Computed values

We ran DFT-PBEsol on the (11-20) surface of Si2CGe [R3m] (8.4 Å film) and found that its electron work function is 4.44 eV.

When the (001) orthorhombic NiSi surface [#62] (5.5-Å-thick slab) is calculated with DFT-PBEsol, the electron work function is 4.33 eV. As measured, NiSi (Pnma) has a work function of 4.7 eV.

When a Sn atom occupying a Bi lattice site in a sheet of BiS3Sb (1 out of 4) is calculated with DFT-r2SCAN, the electron work function is 5.58 eV.

We ran DFT-PBE on the (110) AlCu surface [#123] (18.0-Å-thick slab) and found that its electron work function is 4.47 eV.

When the (111) Au surface [#229] (16.2-Å-thick slab) is calculated with DFT-PBE, the electron work function is 5.02 eV. In experiments on Au (Fm-3m), the work function is 5.3 eV (single crystal, (111) face).

When the (11-20) AsGaInSb surface [#160] (6.4-Å-thick slab) is calculated with DFT (LDA), the electron work function is 4.98 eV.

When a (10-10) film of CaMg2 (about 11 Å thick, with Sr for the outermost Ca) is calculated with DFT-PBEsol, the electron work function is 2.90 eV.

We ran DFT-PBEsol on the (0001) CrSi2-type Ge2Ta surface (11.2-Å-thick slab) and found that its electron work function is 4.38 eV.

When the (010) surface of AgCuS2 [P21/c] (9.3 Å film) is calculated with PBEsol+D3(BJ), the electron work function is 5.54 eV.

When a sheet of WS2 is calculated with DFT-PBEsol, the electron work function is 5.62 eV.

When a sheet of ZrTe2 [P-3m1] (1 layer) is calculated with DFT-PBEsol, the electron work function is 4.91 eV.

When the (100) Al2N5Sc3 surface [#12] (4.4-Å-thick slab) is calculated with DFT-PBEsol, the electron work function is 3.40 eV.

When the (101) surface of Zr2Si [I4/mcm] (8.2 Å film) is calculated with RPBE, the electron work function is 2.78 eV.

We ran DFT-r2SCAN on a (110) film of HfC (about 14 Å thick) and found that its electron work function is 3.60 eV.

We ran DFT-PBEsol on the (110) Al2CoRu surface [#123] (4.1-Å-thick slab) and found that its electron work function is 4.81 eV.

When the (110) surface of B2 ScRh [Pm-3m] (9.0 Å film) is calculated with DFT-HSE06, the electron work function is 4.02 eV.